Calculated properties

Formula, Space group, Theory, Result
Ta4Nb3Mn intermetallic, P4/mmm, r2SCAN, distance between the nearest tantalum and manganese atoms 2.71 angstrom; distance between the nearest tantalum and niobium atoms 2.82 angstrom
hafnium titanium silver nitride Hf2TiAgN, P4/mmm, r2SCAN, distance between the nearest titanium and nitrogen atoms 2.05 angstrom; distance between the nearest hafnium and nitrogen atoms 2.21 angstrom; distance between the nearest hafnium and silver atoms 3.02 angstrom
potassium cobalt osmium phosphide KCoOsP2, I-4m2, r2SCAN, distance between the nearest cobalt and phosphorus atoms 2.27 angstrom; distance between the nearest osmium and phosphorus atoms 2.27 angstrom; distance between the nearest potassium and phosphorus atoms 3.40 angstrom
BaCu2SnSe4, I222, r²SCAN+rVV10, distance between the nearest copper and selenium atoms 2.30 angstrom; distance between the nearest tin and selenium atoms 2.55 angstrom; distance between the nearest barium and selenium atoms 3.38 angstrom
potassium lithium plutonium oxide KLiPuO3, P21/m, r2SCAN, distance between the nearest lithium and oxygen atoms 1.89 angstrom; distance between the nearest plutonium and oxygen atoms 2.13 angstrom; distance between the nearest potassium and oxygen atoms 2.81 angstrom
strontium platinum bromide Sr2PtBr, P21/m, r²SCAN+rVV10, NN Pt–Pt separation 2.89 angstrom; distance between the nearest strontium and platinum atoms 3.04 angstrom; distance between the nearest strontium and bromine atoms 3.30 angstrom
C28H18Eu2N4O16S2, P-1, r²SCAN+rVV10, distance between the nearest oxygen and sulfur atoms 1.45 angstrom; distance between the nearest europium and oxygen atoms 2.32 angstrom
magnesium vanadium bromide MgVBr4, P2/m, r²SCAN+U+rVV10, distance between the nearest vanadium and bromine atoms 2.65 angstrom; distance between the nearest magnesium and bromine atoms 2.66 angstrom
sodium titanium sulfide Na4TiS4, P-421c, r2SCAN, distance between the nearest titanium and sulfur atoms 2.28 angstrom; distance between the nearest sodium and sulfur atoms 2.78 angstrom
lithium chromium tungsten oxide Li4CrW3O12, P1, r²SCAN+U, distance between the nearest tungsten and oxygen atoms 1.81 angstrom; distance between the nearest lithium and oxygen atoms 1.94 angstrom; distance between the nearest chromium and oxygen atoms 1.96 angstrom
Hf6MnIn2 intermetallic, P-62m, r2SCAN, distance between the nearest hafnium and manganese atoms 2.64 angstrom; distance between the nearest hafnium and indium atoms 3.06 angstrom
RbHgAlF6, P312, r2SCAN, distance between the nearest aluminum and fluorine atoms 1.82 angstrom; distance between the nearest mercury and fluorine atoms 2.30 angstrom; distance between the nearest rubidium and fluorine atoms 2.82 angstrom